MACE-MPA-0 (machine-learned potential) run on Ge3Si5C4 in Pm (remark: doubtful: it relaxed to a cell whose proportions differ from the given one's by over 8%) finished: Voigt–Reuss–Hill shear modulus = 43.59 GPa, VRH Young's modulus = 116.8 GPa, isotropic Poisson ratio (VRH) = 0.339, v_L (polycrystal) = 6.627 km s⁻¹, isotropic aggregate V_S = 3.269 km s⁻¹, θ_D from the mean sound velocity = 455.7 K
PBE run on 8H-SiC in P63mc, +1.5% biaxial strain in the (0001) plane finished: a-axis length = 3.147 angstrom, cell parameter along the c axis = 20.22 angstrom, volumetric mass density = 3.073 g/cm³, mean NN distance = 1.905 angstrom, shortest C–neighbor distance in the first coordination shell = 1.903 angstrom, distance from C to its farthest first-shell neighbor = 1.922 angstrom [lab value: unstrained SiC (8H, P63mc): a = 3.078, c = 20.108 Å; unstrained SiC (phase not stated): density = 3.2 g/cm³ (fiber)]
PBEsol+D3(BJ) run on tetragonal AlGa2PAs2 in I-4m2, No. 119, -3.6% biaxial strain in the (100) plane finished: m_h* (harmonic average over directions) = 0.205 mₑ, strain-induced change in total energy = 29.11 meV/atom, mean in-plane stress (negative in compression) = -6.101 GPa
PET-OMat-S (machine-learned potential) run on orthorhombic GaCr3B4 in Pmmm, No. 47 finished: heat of formation = -0.34 eV atom⁻¹